DFT results

r2SCAN+rVV10 with HSE06 band edges run on ZnTe(110) (F4̄3m)/MgTiO₃(101̄4) (R3̄) junction finished: valence band step from the substrate to the film = 3.40 eV, conduction band step from the substrate to the film = 0.16 eV
a dielectric-dependent hybrid + spin-orbit coupling run on Ba0.5Sr0.5TiO3/PbHf0.25Ge0.75O3 on KSbO3(001) (remark: this method failed a lab check: barrier for electrons) finished: conduction band step from the first layer to the second layer = 0.281 eV